{"formula": "K3AgCr2O8", "sg": "#164", "case": "lattice parameters set to K3NaCr2O8 values", "xc": "DFT-PBE", "remark": "doubtful", "mean electron mass [m_e]": 2.67}
{"formula": "NiPtF6", "sg": "#148", "case": "under biaxial strain of +0.75% in the (0001) plane", "xc": "DFT (LDA)", "remark": "doubtful", "mean electron mass [m_e]": 6.63}
{"formula": "Sb2O2BrI", "sg": "#99", "xc": "PBE+D3(BJ)", "mean electron mass [m_e]": 0.36}
{"formula": "SrZnOTe", "sg": "#63", "xc": "DFT-PBE", "mean electron mass [m_e]": 0.27}
{"formula": "In2TeSe", "case": "2D sheet", "xc": "DFT-r2SCAN", "mean electron mass [m_e]": 0.19}
{"formula": "melilite-type Ba2MgGe2O7", "xc": "DFT-r2SCAN", "mean electron mass [m_e]": 0.42}
{"formula": "cubic Y2O3", "sg": "#206", "xc": "DFT-r2SCAN", "mean electron mass [m_e]": 0.55}
{"formula": "Mo4Se7Te", "sg": "#6", "case": "under biaxial strain of +3% in the (001) plane", "xc": "DFT (LDA)", "mean electron mass [m_e]": 0.69}